Mg6PtAg2 (P-3m1), (10-11) surface, 14.7 Å film
functional: HSE12s
workfunction: 3.37 eV

(100)-oriented Pd5Se surface (#12), film 11.5 angstroms in thickness
functional: r²SCAN
workfunction: 4.71 eV

(10-10)-oriented MoCo5 surface (#189), film 7.5 angstroms in thickness
functional: r²SCAN
workfunction: 4.54 eV

(110)-oriented Sc3Zn4Al2 surface (#12), film 7.7 angstroms in thickness
functional: r²SCAN
workfunction: 4.13 eV

(010)-oriented Sr2ScZrO6 surface (#14), film 11.6 angstroms in thickness
functional: r²SCAN
workfunction: 6.53 eV

(10-10)-oriented ScPd4Ga2Al surface (#166), film 5.1 angstroms in thickness
functional: rev-vdW-DF2
workfunction: 4.36 eV

La3Pt2NiIn3 (P-62m), (10-10) surface, 6.6 Å film
functional: HSE
workfunction: 2.60 eV

(11-20)-oriented BaSrZnAl surface (#160), film 6.7 angstroms in thickness
functional: GGA-PBEsol
workfunction: 2.92 eV

(100)-oriented ZrV2B2 surface (#139), film 10.2 angstroms in thickness
functional: HSE
workfunction: 4.32 eV

TaCo2Ni, (100) film, about 9 Å thick, with Cu for the outermost Co
functional: HISS
remark: doubtful
workfunction: 4.46 eV

BaCo2N2 (I4/mcm), (101) surface, 10.0 Å film
functional: GGA-PBEsol
workfunction: 3.41 eV

Zr2TiCu, (110) film, ~11 Å thick, outermost Cu replaced by Mn
functional: optB88-vdW
workfunction: 3.98 eV

(010)-oriented MgPt2Si2 surface (#12), film 13.7 angstroms in thickness
functional: r2SCAN+SOC
workfunction: 4.40 eV

(100)-oriented SrCuPtGe2 surface (#119), film 8.6 angstroms in thickness
functional: HSE
workfunction: 3.80 eV

Hf2Pt3Pd, (110) film, about 7 Å thick, with Au for the outermost Pd
functional: HSE
workfunction: 4.39 eV

Pt2PdTe6, (11-20) film, ~10 Å thick ({10-10} of the parent hexagonal lattice), outermost Te replaced by Se
functional: r²SCAN
workfunction: 5.41 eV

Au4Al3 (I4/mmm), (110) surface, 12.2 Å film
functional: optB86b-vdW
workfunction: 4.81 eV

(11-20)-oriented BaRhTeO6 surface (#149), film 7.8 angstroms in thickness
functional: HISS
remark: doubtful: this k-mesh is coarse for a metal
workfunction: 5.67 eV

SrPt2As2 (P21/c), (010) surface, 8.9 Å film
functional: LDA+SOC
workfunction: 4.09 eV

TiPtAu, (001) film, about 8 Å thick (on the ordered crystal's own axes)
functional: BEEF-vdW
workfunction: 5.17 eV

CoO2, sheet
functional: r²SCAN
workfunction: 8.00 eV

(110)-oriented Pd2Si surface (#225), film 12.0 angstroms in thickness
functional: HISS
workfunction: 4.88 eV
experimental value: Pd2Si (P-62m): work function = 5.1 eV

(11-20)-oriented TaNiCu surface (#187), film 10.3 angstroms in thickness
functional: rMS-RPBEl
workfunction: 4.61 eV

(11-20)-oriented LuScO2 surface (#166), film 3.5 angstroms in thickness
functional: sX-LDA
remark: doubtful
workfunction: 2.71 eV

(110)-oriented RhPdZnGa surface (#216), film 17.0 angstroms in thickness
functional: r²SCAN
workfunction: 4.89 eV

(010)-oriented TaVWSi6 surface (#42), film 4.0 angstroms in thickness
functional: HSE
workfunction: 4.42 eV

(001)-oriented Ta5NbMo6 surface (#71), film 20.3 angstroms in thickness
functional: HSE
workfunction: 4.71 eV

(101)-oriented Rh3Si surface (#140), film 8.6 angstroms in thickness
functional: r²SCAN
workfunction: 4.87 eV

Ag7Cu2 (P-3m1), (10-11) surface, 9.7 Å film
functional: HSE
workfunction: 4.12 eV

BaNiSi, (001) film, around 8 Å in thickness, indices relative to the ordered structure's axes
functional: BEEF-vdW
workfunction: 4.19 eV

Cu2Bi2O2SSe (P4mm), sheet, 1 layer
functional: rVV10
remark: doubtful
workfunction: 5.85 eV

(10-10)-oriented LaPdAg2In4 surface (#166), film 6.7 angstroms in thickness
functional: r²SCAN
workfunction: 3.99 eV